Simulation summary

calcium nickel silver nitride (Ca2NiAgN) in P4/mmm was studied in DFT (r2SCAN), where its nearest neighbours (Ni–N) equals 1.80 Å, its nearest neighbours (Ca–N) equals 2.51 Å and its nearest neighbours (Ca–Ag) equals 3.09 Å.
Tl2TeS8 in P-1 was studied in r2SCAN+rVV10, where its nearest neighbours (S–S) equals 2.01 Å, its nearest neighbours (Te–S) equals 2.67 Å and its nearest neighbours (Tl–S) equals 3.04 Å.